DFT results

With r²SCAN+SOC, we obtain for a neutral nitrogen interstitial (N_i) in orthorhombic Ta6NbN7 in Amm2, orthorhombic (periodic cell with 28 atoms) a density of states within about 0.4 eV of the Fermi level of 0.151 states/eV per atom.